Simulation summary

elementary step Mo(acac)3* → Mo(acac)2* + acac* on Mo(110) with 1.1 acac nm⁻² preadsorbed, 1.75 nm² cell, acac: acetylacetonate; harmonic transition-state theory on r²SCAN+rVV10//rev-vdW-DF2 (remark: the same calculation in rev-vdW-DF2 missed its lab check on clean surfaces' barriers; the barrier may be far too high, as the path may not begin at the reactant's lowest pose; the layer rearranges into a higher form than its reference, and a lower one may exist; close to its periodic image, so may depend on the cell's size; the search may have missed a lower arrangement of the layer; no saddle, and the path may rise further; may be too fast, as any rise to the separated fragments isn't counted); log10 γ (reaction probability per gas-phase collision with the surface, no blocking by the layer, 300 °C): 0.0
the reaction Ir(MeCp)(cod)* → Ir(cyclo[CCH2CH2CHCHCH2CH2CH])(MeCp)* + H* on Ir(111) precovered with 7.4 O per nm², 1.61 nm² cell, cod: 1,5-cyclooctadiene; harmonic transition-state theory on RPBE//rev-vdW-DF2 (remark: any barrier to entering the layer is left out; may be too fast, as any rise to the separated fragments isn't counted); log10 γ (reaction probability per gas-phase collision with the surface, no blocking by the layer, 300 °C): -22.8
reaction N2H4* → 2 NH2* on Ru(0001) precovered with 1.9 chd per nm², 1.59 nm² cell, chd: 1,3-cyclohexadiene; harmonic transition-state theory on RPBE//rev-vdW-DF2 (remark: any barrier to entering the layer is left out); log10 γ (reaction probability per gas-phase collision with the surface, no blocking by the layer, 300 °C): -4.4